Calculated properties

Compound; Space group; Method; Result
Mn3Co3Ga2; R3m; r²SCAN; magnetization M 0.77 μB per atom
Mg2InPN4; Pc; r²SCAN; "shear modulus μ 82 GPa; elastic modulus (E) 208 GPa"